Computed values

| Crystal | Space group | Method | Remark | Energy of mixing from V2MoAl and V2MoZn in the Fm-3m structure [meV/atom] |
|---|---|---|---|---|
| V6Mo3Al2Zn | Immm | vdW-DF-cx | doubtful: it includes the strain energy of another functional's geometry | -2.194 |